Simulation summary

| compound | symmetry | functional | net magnetization [μB per atom] |
|---|---|---|---|
| SrAuH | P4/nmm | HSE06 | 0.00 |
| As1 Br1 K6 O1 | No. 216 | vdW-DF-cx | 0.00 |
| In1 O1 Sc3 | No. 221 | r2SCAN | 0.00 |
| Ge1 Ir3 P2 Sc3 | No. 189 | r2SCAN | 0.00 |
| Li2 S4 Sb1 Y1 | No. 5 | HSE06 | 0.00 |
| Ba2ZnF6 | I4/m | HSE06 | 0.00 |
| CuZn2AlS4 | I-42m | r2SCAN | 0.00 |
| Mn1 Pd6 Sc1 | No. 225 | PBE | 0.51 |
| Ac2 Cs1 Cu1 S3 Se1 | No. 160 | r2SCAN | 0.00 |
| C1 F2 O3 Zr1 | No. 35 | HSE06 | 0.00 |
| C1 Si1 | No. 38 | r2SCAN+rVV10 | 0.00 |
| Pt4SnB2 | I4/mcm | r2SCAN | 0.00 |
| rhombohedral KIO₃ | - | HSE06 | 0.00 |
| B1 Rb1 S3 Tl2 | No. 11 | r2SCAN+rVV10 | 0.00 |
| As2 Ge1 | No. 26 | optB86b-vdW | 0.00 |
| Ag2 Ge1 S3 | No. 36 | HSE06 | 0.00 |
| Al1 C2 Si1 Th1 | No. 156 | vdW-DF-cx | 0.00 |
| Ba1 Ir2 Si2 | No. 139 | PBEsol | 0.00 |
| PbHSeBr | C2/m | optB86b-vdW | 0.00 |
| O5 S1 Ti1 | No. 63 | r2SCAN+D3 | 0.00 |
| Ba1 H7 Ir2 | No. 65 | PBEsol | 0.00 |
| K1 Sb1 Te1 | No. 67 | r2SCAN+rVV10 | 0.00 |
| Ir1 Nb2 Os1 Sn2 | No. 160 | LDA | 0.00 |
| Cs2 I5 N1 O1 Ru1 | No. 62 | r2SCAN+rVV10 | 0.00 |
| O3 Si2 | No. 167 | r2SCAN | 0.00 |
| As2 Pb2 Sr1 | No. 166 | r2SCAN+rVV10 | 0.00 |
| Br6 Cs4 Mg1 | No. 140 | r2SCAN | 0.00 |
| CsTh2Te6 | Amm2 | r2SCAN+rVV10 | 0.00 |
| Al1 O4 P1 | No. 20 | r2SCAN+D4 | 0.00 |
| Cl2 Te3 | No. 20 | r2SCAN+D4 | 0.00 |
| Al2 O5 Ti1 | No. 8 | r2SCAN | 0.00 |
| RbY(SeO3)2 | Pnma | r2SCAN | 0.00 |